First-principles data

amorphous SiO2 with 4.1 OH per 100 Å² of surface, reaction [C6H5O]* + HfCl4 → Cl* + [C6H5O]HfCl3 at a full inhibitor layer of phenol (bound by phenol + OH* → C6H5O* + H2O; 4.1 per nm²), 1.45 nm² cell, gas at 10 Pa | transition-state theory on r2SCAN+rVV10 (remark: not checked against measurements; one patch of a glass that a learned potential made; the slab has a lower form; with estimated vibrations) | Ea(from adsorbed state, 250 °C) in the Arrhenius rate law: 2.25 eV | log10 A (s⁻¹), reaction from the adsorbed state, 250 °C: 11.6 | decadic logarithm of the rate coefficient in s⁻¹ for reaction out of the adsorbed state at 250 °C: -10.1 | base-10 logarithm of the reverse rate coefficient in s⁻¹ at 250 °C: -3.0 | log10 of the reaction probability per impingement at T = 250 °C: -22.4
Ru(0001) (clean surface), reaction [C3H4F3S]* + Ru(tmm)(CO)3 → [C3H4F3S]Ru(tmm)(CO)2* + CO (Ru(tmm)(CO)3 = tricarbonyl(trimethylenemethane)ruthenium) at a full inhibitor layer of CF3C2H4SH (bound by CF3C2H4SH → C3H4SF3* + ½ H2; 5.7 per nm²), 1.57 nm² cell, gas at 10 Pa | transition-state theory on r2SCAN+rVV10 (remark: not checked against measurements; from a constrained structure, not a true saddle; its electronic state is in doubt; with estimated vibrations) | decadic logarithm of the rate coefficient in s⁻¹ for reaction out of the adsorbed state at 250 °C: -77.0
pristine amorphous HfO2, reaction Ru(tmm)(CO)3 → Ru(tmm)(CO)2* + CO (Ru(tmm)(CO)3 = tricarbonyl(trimethylenemethane)ruthenium) at a full inhibitor layer of butanethiol (bound by BuSH → C4H9S* + H*; 0.8 per nm²), 1.19 nm² cell | rev-vdW-DF2//r2SCAN+rVV10 (remark: not checked against measurements; one patch of a glass that a learned potential made) | reaction energy to the adsorbed products, relative to the separated reactants: 0.44 eV | energy of the separated products relative to the separated reactants: 0.80 eV
Mo(110)-(2×1)-O (0.5 ML, threefold hollow sites), reaction [C6H6N]* + HfCl4 → Cl* + [C6H6N]HfCl3* at a full inhibitor layer of aniline (bound by aniline → C6H6N* + ½ H2; 3.9 per nm²), less one molecule per cell,, 1.82 nm² cell | optB88-vdW//r2SCAN+rVV10 (remark: not checked against measurements; the top may be a constrained point on the way into the layer) | transition-state energy referenced to the reactants at infinite separation: 0.01 eV
bare TiN(100), tetrakis(tert-butoxo)hafnium adsorbed, 1.78 nm² cell, gas at 10 Pa | transition-state theory on r2SCAN+rVV10 (remark: not checked against measurements) | log10(θ) at adsorption-desorption equilibrium for the intact molecule, 250 °C, reactions ignored: 0.0
bare Cu(111), reaction Mn(iPr-amd)2 → Mn(iPr-amd)* + iPr-amd* (Mn(iPr-amd)2 = bis(N,N'-diisopropylacetamidinato)manganese), 1.48 nm² cell, gas at 10 Pa | transition-state theory on r2SCAN+rVV10 (remark: this method missed its lab check on sticking probabilities; crowded by its periodic images; from a constrained structure, not a true saddle; the adsorbed molecule has a nearly broken bond; the product can fall back, so it assumes a further step that takes 1 s; with estimated vibrations) | log10(net TOF / s⁻¹) at 150 °C, without competing reactions: 3.8 | log10(net TOF / s⁻¹) at 250 °C, without competing reactions: 3.5 | log10(net TOF / s⁻¹) at 350 °C, without competing reactions: 3.2 | log10(net TOF / s⁻¹) at 450 °C, without competing reactions: 1.1
bare W(110), reaction MoF6 → MoF5* + F* at a full inhibitor layer of aniline (bound by aniline → C6H6N* + ½ H2; 2.7 per nm²), 1.48 nm² cell | rev-vdW-DF2//r2SCAN+rVV10 (remark: not checked against measurements) | reaction energy to the adsorbed products, relative to the separated reactants: -1.96 eV